crystal  symmetry  case  method  result
lanthanum silver oxysulfide  P4/nmm, no. 129  -  DFT-PBE  calculated Eg (direct) 1.344 eV
CaGa4O7  C2/c, no. 15  ε_[001] = -3%, uniaxial  DFT-PBE  energy difference ΔE with respect to the unstrained lattice 5.791 meV atom⁻¹; σ (uniaxial, tension positive) -4.158 GPa